First-principles data

r2SCAN+rVV10//rev-vdW-DF2 predicts that the elementary step RhCl(PF3)2* → Rh(PF3)2* + Cl* on NH-covered Rh(111) with 3.8 preadsorbed NH per nm² (1.57 nm² cell) (remark: the same calculation in rev-vdW-DF2 missed its lab check on clean surfaces' barriers; it may split as it lands; the slab's lower magnetic state isn't used) has an intrinsic activation energy of the surface step, from the adsorbed reactant of 0.41 eV.